Computed values

## Ti2AlC in R-3m
HSE06 results
remark: doubtful: it includes the strain energy of another functional's geometry
total energy with respect to the P63/mmc structure: 54.53 meV per atom

## BN (boron nitride) in #194, initial structure: NiAs type
RPA@r²SCAN results
total energy with respect to the P63/mmc structure: 1904 meV per atom

## AgAlO2 (silver aluminate) in #122
RPA@r²SCAN results
total energy with respect to the P63/mmc structure: 83.68 meV per atom

## delafossite copper gallium oxide in #166
r²SCAN+D3(BJ)-ATM results
total energy with respect to the P63/mmc structure: -0.06 meV per atom

## Hf2N2Se in #164
PBEsol results
total energy with respect to the P63/mmc structure: 15.83 meV per atom

## ZrAs (zirconium monoarsenide) in #194, initial structure: NiAs type
HSE03+SOC results
remark: doubtful: it includes the strain energy of another functional's geometry
total energy with respect to the P63/mmc structure: 73.64 meV per atom

## ScSe (scandium monoselenide) in #186
SevenNet-0 (machine-learned potential) results
remark: doubtful: it relaxed to a cell whose proportions differ from the given one's by over 8%
total energy with respect to the P63/mmc structure: 374.2 meV per atom

## Hf2InN in R3m
HSE12s+SOC results
remark: doubtful: it includes the strain energy of another functional's geometry
total energy with respect to the P63/mmc structure: 17.60 meV per atom

## Ti2InN in #160
PET-OMat-S (machine-learned potential) results
total energy with respect to the P63/mmc structure: 21.74 meV per atom

## gamma-GaSe in R3m
r²SCAN+D3(BJ) results
total energy with respect to the P63/mmc structure: -0.20 meV per atom

## Ti2GaN in #160
optB88-vdW results
remark: doubtful: it includes the strain energy of another functional's geometry
total energy with respect to the P63/mmc structure: 29.91 meV per atom

## WRu3 in #221
MACE-MPA-0 (machine-learned potential) results
total energy with respect to the P63/mmc structure: 51.44 meV per atom